Computed values

Crystal; Case; Functional; Remark; Result
α-quartz SiO2(10-10) with 7.6 vicinal silanols per nm²; recoil ejection of OH from the surface, kick along the outward normal to the group OH as a whole, which has 1 O-Si bond to the surface and whose O lies 0.01 Å below the highest atom, 1.31 nm² cell at 0 K; r2SCAN+rVV10 on r2SCAN geometries; not checked against measurements; single-point removal energy of neutral OH with no geometry optimization 6.47 eV
H-passivated Si(100)-2×1 (one H on every dimer atom) after H-to-Cl exchange at an areal density of 6.8 nm⁻²; recoil ejection of Cl from the surface, kick along the outward normal to the Cl atom, which has 1 Cl-Si bond to the surface and is outermost, 1.18 nm² cell at 0 K; HSE06 on r2SCAN geometries; the same calculation in r2SCAN missed its lab check on differences between elements' cohesive energies; unrelaxed removal energy of neutral Cl (all atoms fixed) 4.06 eV
O-modified TiN(100) (2.8 O nm⁻² added to the bare surface); recoil ejection of O from the surface, kick along the outward normal to the O atom, which has 1 O-Ti bond to the surface and is outermost, 0.71 nm² cell at 0 K; r2SCAN+rVV10 on r2SCAN geometries; not checked against measurements; unrelaxed removal energy of neutral O (all atoms fixed) 7.17 eV
Si0.5Ge0.5(100), with OH on each dimer's Si and H on its Ge, on alternate sides of the row; recoil ejection of H from the surface, kick along the outward normal to the H atom, which has 1 H-O bond to the surface and is outermost, 1.22 nm² cell at 0 K; PBEsol on r2SCAN geometries; not checked against measurements; unrelaxed removal energy of neutral H (all atoms fixed) 4.32 eV
rearranged form of amorphous Si3N4 with NH2 and NH, then modified (added HCl: 5.2 per nm²); recoil ejection of NH4 from the surface, kick along the outward normal to the group NH4 as a whole, which has no covalent bonds to the surface and whose N lies 1.01 Å below the highest atom, 1.16 nm² cell at 0 K; RPBE on r2SCAN geometries; "not checked against measurements; it's an ion on the surface but leaves neutral, so this includes moving an electron; a learned potential made the glass"; single-point removal energy of neutral NH4 with no geometry optimization 4.76 eV
clean GaP(110) surface; recoil ejection of P from the surface, kick along the outward normal to the P atom, which has 3 P-Ga bonds to the surface and lies 0.01 Å below the highest atom, 1.25 nm² cell at 0 K; r2SCAN+rVV10 on r2SCAN geometries; not checked against measurements; unrelaxed removal energy of neutral P (all atoms fixed) 6.42 eV